DFT-r2SCAN predicts that AlAs$_2$Ga$_3$P$_2$ [Fmm2] ([010]–[001] shear strain: +3.6%) has an ε(0) of 12.
LDA+U predicts that BrCoO$_6$Sr [P312] has an ε(0) of 10.
DFT-PBEsol gives O$_7$Si$_2$SrZr [C2] (+1% (001) biaxial strain) an ε(0) of 13.
DFT-r2SCAN predicts that O$_6$Rb$_2$SnTe [R3] has an ε(0) of 7.
DFT-r2SCAN gives Li3Tl2Br5 [C2/m] (+0.5% biaxial strain in the (001) plane) an ε(0) of 16.
DFT-PBEsol predicts that NaNbO$_3$ (sodium niobium oxide) [R3m] has an ε(0) of 67. When NaNbO3 (perovskite, Pbcm) is measured, the static permittivity is 350.
DFT-r2SCAN gives Zn2SnSiN4 [I-4] (-2% biaxial strain in the (001) plane) an ε(0) of 10.
DFT-r2SCAN predicts that BiTaO$_4$ (bismuth tantalate) [I4$_1$/a] has an ε(0) of 38. When BiTaO4 (phase not stated) is measured, the static permittivity is 43.5 (ceramic, at microwave frequency).